Simulation summary

PET-OMat-S (machine-learned potential) gives TaNbSi2C4 [P3m1] (P3m1 order with 40% unlike pairs) a mean atomic volume of 12.5 Å³/atom.
PBE predicts that Ge1 O8 Sn3 [R-3] (remark: without LO-TO splitting) has a highest-frequency Γ mode without LO–TO splitting of 637 cm-1.